DFT results

Within RPA+ on r²SCAN's orbitals, Sn_i diffusion in C (diamond-cubic, doubly positive) (remark: r2SCAN's barrier changed by -0.55 eV from the smaller supercell to the larger, so it may not be converged in the cell's size; In r2SCAN a form with the displaced host atom further from the guest, or the host further rearranged, lies up to 0.5 eV below the lowest compact form; r2SCAN's own value at that k-point differs by 0.41 eV from that with the cell's usual sampling, so the defect's levels disperse or its state differs) is found to have a migration barrier (in all three dimensions) of 3.96 eV.
Within r2SCAN meta-GGA, As_i diffusion in BN (space group P63/mmc, #194) (hexagonal, singly negative) is found to have a migration barrier (within the (0 0 1) plane) of 0.23 eV.
V_Zr-mediated Hf_Zr diffusion in ZrO2 (monoclinic, net charge -4) was studied in r2SCAN meta-GGA (remark: this method missed its lab check), where its migration barrier (along [0 0 1]) equals 2.81 eV.
Pt_i diffusion in SiC (4H, doubly positive) was studied in RPA+ on r²SCAN's orbitals (remark: this method missed its lab check), where its migration barrier (within the (0 0 1) plane) equals 1.84 eV.
Within HSE06 hybrid DFT, W_i diffusion in BeO (space group P63mc, #186) (wurtzite, doubly positive, unpaired electrons: 2) is found to have a migration barrier (within the (0 0 1) plane) of 1.49 eV.
Within HSE06 hybrid DFT, W_i diffusion in TiO2 (space group I41/amd, #141) (anatase, net charge +4) is found to have a migration barrier (in all three dimensions) of 2.15 eV.
Within RPA+ on HSE06's orbitals, Al_i diffusion in CaF2 (fluorite-type, triply positive) (remark: 2 of the search's elastic bands or relaxations gave no result, which could hide a lower path; r2SCAN's value in the smaller cell, where this and the later corrections are taken, differs from the larger cell's by 0.24 eV; this method missed its lab check) is found to have a migration barrier (in all three dimensions) of 2.02 eV.
Ni migration by the vacancy mechanism in ZnO (wurtzite, on Zn's site, paired with a vacancy of Zn, charge -2, unpaired electrons: 2) was studied in r2SCAN meta-GGA (remark: this method missed its lab check), where its migration barrier (within the (0 0 1) plane) equals 0.96 eV.
Au_i diffusion in SiO2 (space group P3221, #154) (α-quartz, singly negative) was studied in r2SCAN meta-GGA, where its migration barrier (along [0 0 1]) equals 0.38 eV and its upper bound on the migration barrier (in all three dimensions) equals 0.79 eV.
La_i diffusion in Si3N4 (β-phase, triply positive) was studied in r2SCAN meta-GGA (remark: this method missed its lab check), where its migration barrier (along [0 0 1]) equals 0.26 eV.
Within HSE06 on a learned potential's paths, La vacancy diffusion in InLaO3 (space group P63cm, #185) (ion charge: 3, path: the easiest) is found to have a migration barrier of 2.60 eV.
Fe_i diffusion in YF3 (orthorhombic, net charge 0, unpaired electrons: 2) was studied in RPA+ on r²SCAN's orbitals (remark: The lowest form's or the saddle's largest moves, in the smaller cell and then in HSE06, add up to over 0.8 Å, so HSE06's value is less sure; this method missed its lab check), where its migration barrier (along [0 1 0]) equals 0.27 eV.